Computed values

Bi1 O5 Ti2 (space group C2/m) by r2SCAN+U+rVV10 => heat of formation -2.66 eV per atom
VTe (vanadium monotelluride) (space group P6_3/mmc) by r2SCAN+rVV10 => heat of formation -0.57 eV per atom
Mo1 Nb1 O4 (space group Cmmm) by r2SCAN+U => heat of formation -2.58 eV per atom
CrSi2N4 (space group Fd-3m) by DFT-r2SCAN => heat of formation -0.77 eV per atom